DFT results

According to ωB97X-D3(BJ), the Ti(CH3)Br3···Ga(CH3)2Br product complex formed by gas-phase ligand exchange between TiBr4 and Ga(CH3)3 (2S+1 = 1) has a gallium–bromine distance for the bond that the reaction forms of 2.48 Å and a bond order (Mayer) of the Ga–Br bond formed on going from reactants to products of 0.51.